barium titanium oxide Ba2Ti2O5 in P4/mmm by r2SCAN meta-GGA => magnetization M 0.00 μ_B/atom
Hf4C3N in C2/m by r2SCAN meta-GGA => magnetization M 0.00 μ_B/atom
Y4ThN5 in C2/m by r2SCAN meta-GGA => magnetization M 0.00 μ_B/atom
Li2HgSiSe4 in I-42m by r2SCAN meta-GGA => magnetization M 0.00 μ_B/atom
SrCu4Sn2 intermetallic in I4/mcm by DFT (PBEsol) => magnetization M 0.00 μ_B/atom
samarium neptunium oxide Sm6NpO12 in R-3 by r2SCAN meta-GGA (remark: 4f moments left out; the magnetic order is undecided) => magnetization M 0.05 μ_B/atom
Hf3Fe8Ga in R3m by r2SCAN meta-GGA => magnetization M 1.28 μ_B/atom
Cu2MgSiTe4 in I-4 by HSE06 hybrid DFT => magnetization M 0.00 μ_B/atom
CdAl4Sb4S in I-4 by r2SCAN meta-GGA => magnetization M 0.00 μ_B/atom
vacancy-ordered double perovskite Rb2HfCl6 in Fm-3m by r2SCAN+rVV10 => magnetization M 0.00 μ_B/atom
Sc4CoPd3 intermetallic in P4/mmm by r2SCAN meta-GGA => magnetization M 0.00 μ_B/atom
magnesium beryllium selenide MgBeSe2 in I-42d by HSE06 hybrid DFT => magnetization M 0.00 μ_B/atom
silver selenide AgSe in C2/m by optB86b-vdW => magnetization M 0.00 μ_B/atom
Y12Co6Cu intermetallic in Im-3 by r2SCAN meta-GGA => magnetization M 0.13 μ_B/atom
Nb4SiC3 MAX phase by r2SCAN+rVV10 => magnetization M 0.00 μ_B/atom
hexagonal lanthanum oxysulphide in P-3m1 by r2SCAN+rVV10 => magnetization M 0.00 μ_B/atom
terbium dysprosium telluride Tb6DyTe8 in Fm-3m by r2SCAN+rVV10 (remark: 4f moments left out) => magnetization M 0.00 μ_B/atom
Pb3SnTe4 in Pm-3m by r2SCAN+rVV10 => magnetization M 0.00 μ_B/atom
zinc cobalt iron oxide Zn3CoFe8O16 in Cm by r2SCAN+U => magnetization M 0.00 μ_B/atom
PaCF in C2/m by r2SCAN meta-GGA => magnetization M 0.00 μ_B/atom
magnesium bismuth antimonide Mg3BiSb in P3m1 by r2SCAN+rVV10 => magnetization M 0.00 μ_B/atom
thorium tritelluride in P21/m by HSE06+D3 => magnetization M 0.00 μ_B/atom
hafnium aluminum carbide Hf5Al2C3 in R-3m by DFT (PBEsol) => magnetization M 0.00 μ_B/atom
BaCuN in C2/c by r2SCAN meta-GGA => magnetization M 0.00 μ_B/atom